Compound & Space group & System & Method & Remark & Result \\
\hline
MoSiC$_2$ & #160 & nitrogen-for-carbon substitution (3-fold site), 1 in every 14 substituted & GGA-PBE & doubtful: the average over energy may be far from the value at the Fermi level itself, and can even change the other way & density of states within about 0.4 eV of the Fermi level 0.521 states/eV per atom \\
WHfO4 & Pmmm & - & r²SCAN & - & density of states within about 0.4 eV of the Fermi level 0.472 states/eV per atom \\
Sn2S2SeTe & P3m1 & As substituting for S (site 1 of 2), 25% As & revPBE+D3(BJ) & - & density of states within about 0.4 eV of the Fermi level 0.421 states/eV per atom \\
strontium zirconium ruthenium oxide Sr$_2$ZrRuO$_6$ & #87 & - & GGA-PBEsol & - & density of states within about 0.4 eV of the Fermi level 0.294 states/eV per atom; spin polarisation near the Fermi level -66.10 %; largest spin moment on one atom 1.388 μB \\
AuSb2 & Pa-3 & neutral Sb-on-Au antisite, 24-atom cell & GGA-PBE & - & density of states within about 0.4 eV of the Fermi level 0.391 states/eV per atom \\
intermetallic PdZnAl$_4$ & #23 & magnesium-for-zinc substitution, -1.2% (100) epitaxial strain, dopant fraction 1/4 & GGA-PBE & - & density of states within about 0.4 eV of the Fermi level 0.353 states/eV per atom \\
MnP-type platinum silicide & - & tin-for-silicon substitution, 12.5% Sn doping & r2SCAN+rVV10 & - & density of states within about 0.4 eV of the Fermi level 0.234 states/eV per atom \\
lanthanum iridium silicide LaIrSi$_3$ & #107 & neutral iridium vacancy, simulation box of 25 atoms & GGA-PBE & - & density of states within about 0.4 eV of the Fermi level 0.353 states/eV per atom \\
Pt$_5$Ni$_3$Ge$_2$Si$_6$ & #6 & neutral nickel vacancy (site 2 of 3), simulation box of 32 atoms & GGA-PBE & - & density of states within about 0.4 eV of the Fermi level 0.307 states/eV per atom \\
ordered Sn$_{0.2}$Si$_{0.3}$Ge$_{0.5}$ & #8 & neutral silicon vacancy (site 1 of 3), simulation box of 30 atoms & GGA-PBE & - & density of states within about 0.4 eV of the Fermi level 0.216 states/eV per atom \\
Si$_3$C & #156 & nitrogen-for-carbon substitution (site 1 of 3), 8.33% N doping & GGA-PBEsol & - & density of states within about 0.4 eV of the Fermi level 0.221 states/eV per atom \\
intermetallic LiAu$_3$ & #69 & - & revTPSS & - & density of states within about 0.4 eV of the Fermi level 0.226 states/eV per atom \\
zirconium tantalum carbide ZrTa$_3$C$_4$ & #221 & - & LDA & doubtful & density of states within about 0.4 eV of the Fermi level 0.317 states/eV per atom \\
C15 YIr$_2$ & #227 & neutral iridium vacancy, simulation box of 24 atoms & r²SCAN & - & density of states within about 0.4 eV of the Fermi level 0.683 states/eV per atom \\
nickel aluminum bismuth antimonide Ni$_{12}$Al$_2$BiSb & #42 & - & AM05 & - & density of states within about 0.4 eV of the Fermi level 0.794 states/eV per atom \\
hafnium zirconium molybdenum nitride Hf$_3$ZrMo$_2$N$_6$ & #146 & - & LDA & - & density of states within about 0.4 eV of the Fermi level 0.446 states/eV per atom \\
cesium rubidium lanthanum silicide CsRbLa$_2$Si$_8$ & #5 & - & GGA-PBE & - & density of states within about 0.4 eV of the Fermi level 0.289 states/eV per atom \\
beryllium nickel silicide Be$_4$NiSi & #216 & neutral nickel vacancy, simulation box of 24 atoms & GGA-PBEsol & - & density of states within about 0.4 eV of the Fermi level 0.229 states/eV per atom \\
MgCuSn & F-43m & - & GGA-PBE & - & density of states within about 0.4 eV of the Fermi level 0.334 states/eV per atom \\
intermetallic Al$_2$Cu & #164 & manganese-for-copper substitution, 1 in every 9 substituted & GGA-PBEsol & - & density of states within about 0.4 eV of the Fermi level 0.348 states/eV per atom; spin polarisation near the Fermi level -21.28 %; net spin moment of the cell 2.442 μB; largest spin moment on one atom 2.434 μB \\
Sn2CGe & Pmn21 & - & GGA-PBEsol & - & density of states within about 0.4 eV of the Fermi level 0.099 states/eV per atom \\
zirconium titanium niobium silicide Zr$_2$TiNbSi$_4$ & #6 & - & GGA-PBE & - & density of states within about 0.4 eV of the Fermi level 0.427 states/eV per atom \\
tungsten molybdenum rhenium sulfide W$_2$MoReS$_8$ & #25 & tantalum-for-tungsten substitution (site 1 of 2), 1 in every 4 substituted & PBE+D3(BJ) & - & density of states within about 0.4 eV of the Fermi level 0.131 states/eV per atom \\
cobalt nickel germanide CoNiGe$_2$ & #31 & neutral antisite nickel on the cobalt sublattice, simulation box of 32 atoms & GGA-PBE & - & density of states within about 0.4 eV of the Fermi level 0.410 states/eV per atom \\
TaMoSe$_3$Te & #156 & - & rVV10 & doubtful & density of states within about 0.4 eV of the Fermi level 0.426 states/eV per atom \\
NaCl-type lanthanum arsenide & - & strontium-for-lanthanum substitution, 1 in every 27 substituted & r²SCAN & doubtful & density of states within about 0.4 eV of the Fermi level 0.145 states/eV per atom \\
TiPtSe$_2$Te$_2$ & #164 & bismuth-for-platinum substitution, 1 in every 4 substituted & GGA-PBEsol & - & density of states within about 0.4 eV of the Fermi level 0.598 states/eV per atom; net spin moment of the cell 0.000 μB; largest spin moment on one atom 0.000 μB \\
HfMoN2 & P-6m2 & neutral Hf-on-Mo antisite, 36-atom cell & r²SCAN & - & density of states within about 0.4 eV of the Fermi level 0.431 states/eV per atom \\
hcp aluminum(10$\bar{1}$0) slab & #194 & slab thickness = 9.9 Å & GGA-PBEsol & - & density of states within about 0.4 eV of the Fermi level 0.464 states/eV per atom \\
TaWS4 & P-6m2 & Cl substituting for S (next to 3 Ta), 25% Cl & r²SCAN & doubtful: the average over energy may be far from the value at the Fermi level itself, and can even change the other way & density of states within about 0.4 eV of the Fermi level 0.021 states/eV per atom \\
WMoSi4 & P4/mmm & neutral Si-on-Mo antisite, 24-atom cell & r²SCAN & - & density of states within about 0.4 eV of the Fermi level 0.245 states/eV per atom \\
antimony telluride & #71 & neutral tellurium vacancy (site 1 of 4), simulation box of 30 atoms & r²SCAN & - & density of states within about 0.4 eV of the Fermi level 0.489 states/eV per atom \\